First-principles data

PBE0-D3(BJ)//ωB97X-D3(BJ) gives the gas-phase dissociative electron attachment e⁻ + W(NMe2) → W + NMe2⁻ (remark: not checked against measurements; includes a large, rough spin-orbit shift; a ground state's spin is unsure) a thermochemical onset at 0 K of 2.74 eV. optB88-vdW//r²SCAN+rVV10 predicts that the reaction Ru(chd)(CO)3 → Ru(chd)(CO)2* + CO (Ru(chd)(CO)3 = tricarbonyl(1,3-cyclohexadiene)ruthenium) on amorphous MoO₃ slab with a surface OH density of 4.1 per nm², modeling the native oxide on molybdenum (1.46 nm² cell) (remark: not checked against measurements; one patch of a glass that a learned potential made) has a ΔE_rxn (separated reactants → separated products) of -0.27 eV. rev-vdW-DF2 gives SiH/Mo(111) a d_min(Si–Mo), adsorbate Si to surface Mo of 2.51 Å, a d_min(H–Mo), adsorbate H to surface Mo of 1.91 Å and a d(Si–H) in the adsorbate of 1.69 Å. PBEsol ΔSCF on HSE06 geometries predicts that a Si atom (bonded to 5 O at 1.65 to 1.83 Å; 1.8 Å from the defect's centre; 4.7 Å into the amorphous SiO2 from the interface) at an O dangling bond (backed by one Si) (charge -1; 5.8 Å into the amorphous SiO2 from the interface) in a stack of SiO₂ film on the Si(110) substrate (remark: atoms' shifts narrowly missed their lab check; one small model of the interface; atoms move off their sites; the frozen core made Si's shifts 12% too large in test molecules) has a defect-induced shift in the Si 2p binding energy of the same atom of -1.00 eV, a Si 2p core-level shift in the initial-state approximation, with respect to the same atom in the absence of the defect of -0.88 eV and a final-state component of the Si 2p CLS vs. the same atom in the defect-free cell of -0.12 eV. r²SCAN+rVV10 gives WF₆ on the hydroxylated (001) facet of monoclinic-phase HfO₂ bearing 7.6 bridging OH nm⁻² (coverage 0.95 per nm², intact) a deformation energy of the surface of 1.17 eV, a distortion energy of the adsorbate, E_dist,ads of 2.77 eV, an interaction term of the adsorption energy, with adsorbate and surface in their deformed geometries of -5.57 eV and a non-local van der Waals contribution to the adsorption energy of -0.47 eV. ωB97M-V//ωB97X-D3(BJ) gives gas-phase bond cleavage in SiCl₂(OH)⁻ yielding SiCl(OH) + Cl⁻ (remark: not checked against measurements) a dissociation energy (T = 0 K) of 1.66 eV. r²SCAN + a Boltzmann size-effect model gives D8m pentatungsten trisilicide ((100) top surface, current along [001], single crystal with fully diffuse surfaces) (remark: not checked against measurements; its bulk resistivity comes from a calculation that missed its lab check) a 295 K resistivity of a square nanowire, 5 nm × 5 nm cross-section of 84.6 μΩ-cm, a 295 K resistivity of a square nanowire, 10 nm × 10 nm cross-section of 68.8 μΩ-cm and a 295 K resistivity of a square nanowire, 20 nm × 20 nm cross-section of 61.2 μΩ-cm. r²SCAN+rVV10//rev-vdW-DF2 predicts that CCHCHCCCH₂CH₂CO* → CH₂CH₂CCCHCHC* + CO* on Ir(211) (remark: not checked against measurements) has a surface reaction energy ΔE, each adsorbate in its own cell of -0.87 eV.